Simulation summary

a mean-field microkinetic model on r²SCAN+rVV10//rev-vdW-DF2 (worse than guessing on published processes) gives thermal atomic layer deposition of Ir on Ir(111) from IrCl(CO)$_3$ and H$_2$, with IrCl(CO)$_3$ dosed first (doses: 10 Pa for 2 s then 100 Pa for 10 s, with 5 s purges) (remark: this model missed its lab check; the model has no sink for the precursor's carbon, so any that stays limits growth; unlimited, CVD-like growth from an endless supply of gas) a net Ir growth per cycle (400 °C) of 200 atoms/nm².